Computed values

At the DFT (r2SCAN) level, V(Mn)⁰ in orthorhombic Mn₅Al (Cmmm, orthorhombic) shows a net magnetic moment of the vacancy supercell relative to the pristine supercell of 5.21 μB. According to DFT (r2SCAN), the (10-10) face of hexagonal Sc₃Pd₂Hg₃ (P-62m, hexagonal) has a surface formation energy of 1.24 J m-2.